Simulation summary

When La on Hf's site next to interstitial Cu in monoclinic HfO2 (space group P21/c) (charge -1, spin 1/2, about C1 symmetry, nucleus: Hf with 7 O at 2.03 to 2.29 Å, 4.31 Å from the atom with the most spin) is calculated with PBEsol on HSE06 geometries (remark: this charge is never the stable one), the ∫(ρ↑ − ρ↓) dV over the atom's Voronoi cell is 0.024 electrons. When the band of the antisymmetric Hf-Cl stretch of Cl bonded to Hf (mixed with the skeletal bend at Si bonded to four O; 2 modes per cell) at the reacting site after the step Si-O-H* + HfCl4 → Si-O-HfCl3* + HCl (earlier: SiCl4 binds at O-H and loses Cl as HCl, then H2O replaces the grafted group's Cl with OH, releasing HCl (three times)) on α-cristobalite SiO2(101) with 4.9 single silanols per nm² (1.6 nm² cell) is calculated with rev-vdW-DF2 (remark: such values missed their lab check in r2SCAN+rVV10; the product may have lower forms; less sure, as it couples to atoms that were held), the harmonic vibrational frequency (intensity-weighted average) is 330 1/cm. When the reaction HI* → H* + I* on Al/Sc-terminated Al3Sc(111) precovered with 6.0 I per nm² (cell cross-section 1.16 nm^2) is calculated with RPBE//rev-vdW-DF2 (remark: it binds differently on the clean surface; the clean surface's value is doubtful), the transition-state energy relative to that on the clean surface, both referenced to the gas phase is 0.71 eV. We ran PBEsol ΔSCF on r2SCAN+rVV10 geometries on a surface Zn atom (bonded to 3 O; 1.4 Å below the adsorbate-free surface's top heavy atom) beside reacted SiH3(NiPr2) (split into C6H16NSi (on O) and H (on Zn)) on ZnO(0001) (wurtzite, hydroxylated, 5.6 bridging OH/nm²) (adsorption density 0.92 nm⁻²) (remark: its lab check passed, but had no case like this; the slab has an unscreened polarization field; the slab's own field lowers the top's lines by roughly 0.2 eV against the substrate's; its calibration, in a metal, may not carry over; other products may be lower) and found that its EB(Zn 2p3/2) (adsorbate-free surface E_vac = 0, calibrated to one experimental line) is 1024.87 eV. We ran transition-state theory on r2SCAN+rVV10 on the reaction PH3(g) + CH3* → PH2* + CH4(g) (exchange with a surface group; the molecule's H atom bonds to the surface group's C atom, and the rest of the molecule stays on the surface) at a surface Ga atom on otherwise clean GaAs(111)A-2×2 (a neighbouring As bears H, 1.66 nm² cell) (remark: not checked against measurements) and found that its decadic logarithm of the rate per available site in 1/s, from the gas phase over the barrier, at 1 Torr and 400 °C is -1.7, its decadic logarithm of the rate per available site in 1/s, from the gas phase over the barrier, at 1 Torr and 550 °C is -1.0, its decadic logarithm of the rate per available site in 1/s, from the gas phase over the barrier, at 1 Torr and 700 °C is -0.5, its log10 k_ads→TS (k in s⁻¹) at 400 °C is 3.9, its log10 k_ads→TS (k in s⁻¹) at 550 °C is 5.3 and its log10 k_ads→TS (k in s⁻¹) at 700 °C is 6.3. When an Ag_Li center in ferroelectric LiNbO3 (space group R3c) is calculated with DD-RSH-CAM (remark: this charge state isn't settled), the nearest-neighbour Ag–O distance, charge state -1 is 2.21 Å and the Ag off-site displacement, q = -1 is 0.51 Å. When the loss of one H atom from adsorbed CH2CNH to the Co/Si-terminated CoSi2(110) surface, leaving CH2CN* and H* is calculated with rev-vdW-DF2, the length of the breaking N-H bond in the transition state is 1.57 Å, the magnitude of the TS imaginary frequency with the slab atoms held fixed is 1065 1/cm, the net adsorbate charge at the transition state from Bader analysis is -1.60 e and the zero-point energy correction to the forward activation energy is -0.22 eV. When substitutional sulfur on the carbon site in the vicinity of the polar-face 4H-SiC/SiO2 interface (Si-coordinated site (CN = 4) in 4H-SiC, d = 1.2 Å from interface 1, (0001) Si face in contact with SiO2) is calculated with DFT-HSE06 (remark: one site in one model; shallow levels aren't counted), the stable charge state q at EF = EV (4H-SiC) is 2 e and the q at EF = E_CBM (4H-SiC) is 0.00 e. When a Ga atom (bonded to 4 O; 2.35 Å from the defect) at interstitial H (charge -1; as a hydroxyl; nearest metals Ga at 2.3 Å, Ga at 2.6 Å, In at 2.6 Å, Ga at 2.7 Å and In at 2.7 Å) in amorphous In-Ga oxide (In:Ga = 1:1) is calculated with DFT-r2SCAN (remark: not checked against measurements; a learned potential made the glass; metals trap two of the electrons, and in HSE06 such forms are almost never as stable as charge +1; includes a lasting rearrangement of the glass; without the cell's charged background, about 0.2 eV higher per unit of positive charge; with the core hole its sign may differ), the ΔEB(Ga 1s, initial state) with respect to the pristine-film Ga average is 0.42 eV and the Ga 1s binding energy shift without final-state effects, relative to the same atom in the absence of the defect is 0.35 eV. When an O vacancy with added 2 H near the interface of orthorhombic Hf0.5Zr0.5O2(100) on amorphous SiO2 (5.9 Å into the orthorhombic Hf0.5Zr0.5O2 from interface 1) is calculated with DFT-r2SCAN (remark: one site in one model; shallow levels aren't counted; the passivant doesn't stay bonded at the defect), the stable charge q for EF at the VBM of orthorhombic Hf0.5Zr0.5O2 is 4 e and the thermodynamically stable charge state at EF = E_CBM of orthorhombic Hf0.5Zr0.5O2 is -1 e. When the reaction Ta-O + CH3OH → Ta-OCH3 + H-O of one molecule with one Ta-O bond in Ta2O5 with an amorphous structure (at a typical 2.11 Å bond making Ta–O–Ta angles of 104° and 127°, target Ta bonded to 6 O, leaving O to 3 Ta) is calculated with r2SCAN+rVV10 (remark: barely checked against measurements; a learned potential made the glass; other bonds change too; probably about 0.2 eV too low, to judge by coupled cluster on molecules; the search is unsure in glasses with a metal; the attacked bond doesn't fully break), the reaction barrier measured from the molecule's most stable state beside the bond is 0.74 eV. When AlAs (space group F-43m) (in compression along [100], other stresses relaxed) is calculated with RPBE, the true stress in compression at 24% strain is 8.23 GPa, the true stress in compression at 26% strain is 8.13 GPa and the true stress in compression at 28% strain is 8.01 GPa.